{"formula": "step from cyclo[C(CHCH2)CHCHCHCHCH]* and O* (initial state) to cyclo[C(CHCH)CHCHCHCHCH]* and OH* (final state) on the Mo(111) facet", "xc": "r2SCAN+rVV10//rev-vdW-DF2", "remark": "the same calculation in rev-vdW-DF2 missed its lab check", "ETS − EIS, with the reactants adsorbed separately as the initial state [eV]": 1.08}